Simulation summary

Q: What does PBEsol ΔSCF on r²SCAN+rVV10 geometries give for a surface As atom (bonded to 3 Ga, and to Ga of the adsorbate; 0.2 Å below the adsorbate-free surface's top heavy atom) beside intact adsorbed GaEt3 on GaAs(110) (clean surface) (areal coverage of 0.74 per square nanometer) (remark: its lab check passed, but had no case like this; at best metastable, as a reacted form is lower)?
A: The core-level As 3d5/2 binding-energy shift (relative to the substrate's own line) is 0.02 eV.

Task: estimate the r²SCAN ΔSCF on r²SCAN+rVV10 geometries result for a surface As atom (bonded to 2 Ga and In, and to Si of the adsorbate; 0.5 Å below the adsorbate-free surface's top heavy atom) beside reacted SiCl4 (split into Cl3Si (on As) and Cl (on Ga)) on In₀.₅Ga₀.₅As(110) (clean surface) (areal coverage of 0.69 per square nanometer) (remark: its lab check passed, but had no case like this; the alloy is an ordered stand-in; other products may be lower).
Answer: core-level As 3d5/2 binding-energy shift (relative to the substrate's own line) 0.65 eV, initial-state part of the As 3d5/2 shift (relative to the substrate's own line) 0.39 eV and final-state (screening) part of the As 3d5/2 shift (relative to the substrate's own line) 0.26 eV